Computed values

ordered Sc$_{0.8}$In$_{0.2}$N (#166) by DFT (PBE) → formation enthalpy -1.46 eV atom⁻¹
Zn$_4$Hg$_5$S$_3$Te$_6$ (#1) by DFT (PBE) → formation enthalpy -0.31 eV atom⁻¹